La2CaSiO6 (space group R-3) by DFT-r2SCAN → crystal density 5.929 g/cm^3, mean NN distance 1.972 Å, a 5.662 Å, c lattice constant 13.38 Å, mean distance between the calcium site and the 6 closest atoms 2.245 Å
GaCuNiRh (space group F-43m) by AM05 → atomic volume 12 A^3/atom